Simulation summary

a shorted capacitor of polar (Pca21) Hf0.5Zr0.5O2 (001) between Ti-ended TiN(111) electrodes, 8 cation planes thick, ordered alloy, rock-salt TiN strained to fit the film, abrupt single-domain model, polarization counted from cubic fluorite, polarized from bottom to top, with one O vacancy between cation planes 3 and 4 from the bottom, on a site that is fourfold in the bulk, one per 79 Å², neutral cell, planes counted from the interface that the polarization points away from by r2SCAN+rVV10 (remark: not checked against measurements; the film became distorted at an interface) -> defect-induced band shift relative to the Fermi level in cation plane 1 0.00 eV, defect-induced band shift relative to the Fermi level in cation plane 2 -0.01 eV, defect-induced band shift relative to the Fermi level in cation plane 3 0.08 eV, defect-induced band shift relative to the Fermi level in cation plane 4 0.08 eV, defect-induced band shift relative to the Fermi level in cation plane 5 -0.01 eV, defect-induced band shift relative to the Fermi level in cation plane 6 0.00 eV
polar orthorhombic Hf0.5Zr0.5O2(001) thin film (space group Pca2_1) with silicon-terminated MoSi2(001) top and bottom electrodes shorted together, 8 cation planes thick, ordered alloy, tetragonal MoSi2 strained to fit the film, abrupt single-domain model, polarization counted from cubic fluorite, polarized from bottom to top, with one O vacancy in the outermost layer at the top interface, one per 53 Å², neutral cell, planes counted from the interface that the polarization points away from by r2SCAN+rVV10 (remark: not checked against measurements) -> defect-induced band shift relative to the Fermi level in cation plane 1 -0.13 eV, defect-induced band shift relative to the Fermi level in cation plane 2 -0.26 eV, defect-induced band shift relative to the Fermi level in cation plane 3 -0.36 eV, defect-induced band shift relative to the Fermi level in cation plane 4 -0.47 eV, defect-induced band shift relative to the Fermi level in cation plane 5 -0.57 eV, defect-induced band shift relative to the Fermi level in cation plane 6 -0.66 eV
ferroelectric orthorhombic (Pca2_1) Hf0.5Zr0.5O2(111) sandwiched between short-circuited Rh(111) electrodes, 6 cation planes thick, ordered alloy, fcc Rh strained to fit the film, abrupt single-domain model, polarization counted from cubic fluorite, polarized from bottom to top, with one O vacancy in the outermost layer at the top interface, one per 45 Å², neutral cell, planes counted from the interface that the polarization points away from by r2SCAN+rVV10 (remark: not checked against measurements) -> defect-induced band shift relative to the Fermi level in cation plane 1 -0.04 eV, defect-induced band shift relative to the Fermi level in cation plane 2 -0.07 eV, defect-induced band shift relative to the Fermi level in cation plane 3 -0.10 eV, defect-induced band shift relative to the Fermi level in cation plane 4 -0.12 eV, defect-induced band shift relative to the Fermi level in cation plane 5 -0.12 eV, defect-induced band shift relative to the Fermi level in cation plane 6 -0.03 eV